Within ωB97M-V//ωB97X-D3(BJ), the F⁻ + CF$_2$OH⁺ ion-pair channel of gas-phase CF$_3$OH under electron impact (parent molecule: trifluoromethanol) (remark: not checked against measurements) is found to have a thermochemical reaction threshold ΔE(0 K) of 9.85 eV.
Within PBE0-D3(BJ)//ωB97X-D3(BJ), the gas-phase dissociative electron attachment e⁻ + Zr(NMe2)3 → Zr(NMe2)2⁻ + NMe2 (remark: not checked against measurements) is found to have a thermochemical reaction threshold ΔE(0 K) of 3.48 eV.
dissociative electron ionisation of an isolated FeBr(CO)$_3$ molecule into FeBr(CO)$_2$⁺, neutral CO and 2 outgoing electrons was studied in ωB97M-V//ωB97X-D3(BJ) (remark: not checked against measurements; far from the other functionals; a ground state's spin is unsure), where its thermochemical reaction threshold ΔE(0 K) equals 8.26 eV.
Within r2SCAN-D4//ωB97X-D3(BJ), dissociative electron attachment to gas-phase CF$_2$ClBr yielding Cl⁻ and CF$_2$Br (remark: not checked against measurements) is found to have a thermochemical reaction threshold ΔE(0 K) of -0.28 eV.
Within B2GP-PLYP-D3(BJ)//ωB97X-D3(BJ), the gas-phase dissociative electron attachment e⁻ + ZnH(SH) → Zn(SH) + H⁻ (remark: not checked against measurements) is found to have a thermochemical reaction threshold ΔE(0 K) of 2.72 eV.
Within ωB97M-V//ωB97X-D3(BJ), the gas-phase dissociative electron attachment e⁻ + 1-C4H8 → CH2CHCH2CH2⁻ + H (parent molecule: 1-butene) (remark: not checked against measurements) is found to have a thermochemical reaction threshold ΔE(0 K) of 4.17 eV.
Within r2SCAN-D4//ωB97X-D3(BJ), WOCl$_3$(OH$_2$)⁻ formation by electron attachment to gas-phase WOCl$_4$(OH$_2$) with loss of a neutral chlorine atom (remark: not checked against measurements; a ground state's spin is unsure) is found to have a thermochemical reaction threshold ΔE(0 K) of 1.31 eV.
the gas-phase ion-pair formation e⁻ + CHF2CF2 → CHF2CF⁺ + F⁻ + e⁻ (parent molecule: 1,1,2,2-tetrafluoroethyl radical) was studied in r2SCAN-D4//ωB97X-D3(BJ) (remark: not checked against measurements), where its thermochemical reaction threshold ΔE(0 K) equals 11.52 eV.
the gas-phase dissociative ionization e⁻ + SnMe3(GeH3) → SnMe2(GeH3)⁺ + CH3 + 2 e⁻ was studied in B2GP-PLYP-D3(BJ)//ωB97X-D3(BJ) (remark: not checked against measurements), where its thermochemical reaction threshold ΔE(0 K) equals 9.23 eV.
Within ωB97M-V//ωB97X-D3(BJ), the gas-phase dissociative electron attachment e⁻ + GeMe3(OCH2CF3) → GeMe3⁻ + OCH2CF3 (remark: not checked against measurements) is found to have a thermochemical reaction threshold ΔE(0 K) of 2.95 eV.
Within ωB97M-V//ωB97X-D3(BJ), the NbF$_5$-loss channel giving NbF$_5$⁻ in gas-phase DEA to (NbF$_5$)2 (remark: not checked against measurements) is found to have a thermochemical reaction threshold ΔE(0 K) of -0.95 eV.
In(NH$_2$)$_2$⁺ formation from gas-phase InCl(NH$_2$)$_2$ (e⁻ + InCl(NH$_2$)$_2$ → In(NH$_2$)$_2$⁺ + Cl + 2e⁻) was studied in ωB97M-V//ωB97X-D3(BJ) (remark: not checked against measurements), where its thermochemical reaction threshold ΔE(0 K) equals 10.72 eV.
the gas-phase dissociative electron attachment e⁻ + Mo(EtCp)(NO) → Mo(EtCp) + NO⁻ was studied in PBE0-D3(BJ)//ωB97X-D3(BJ) (remark: not checked against measurements; a ground state's spin is unsure), where its thermochemical reaction threshold ΔE(0 K) equals 3.40 eV.
Within ωB97M-V//ωB97X-D3(BJ), the gas-phase dissociative electron attachment e⁻ + BiPh → Bi⁻ + Ph (remark: not checked against measurements) is found to have a thermochemical reaction threshold ΔE(0 K) of 1.18 eV.
Within r2SCAN-D4//ωB97X-D3(BJ), the gas-phase dissociative electron attachment e⁻ + TaCl4(NHtBu) → TaCl4⁻ + NHtBu (remark: not checked against measurements; a ground state's spin is unsure) is found to have a thermochemical reaction threshold ΔE(0 K) of 1.67 eV.
YI(OH)⁻ formation by electron attachment to gas-phase YI$_2$(OH) with loss of a neutral iodine atom was studied in CCSD(T)//ωB97X-D3(BJ) (remark: not checked against measurements), where its thermochemical reaction threshold ΔE(0 K) equals 2.52 eV.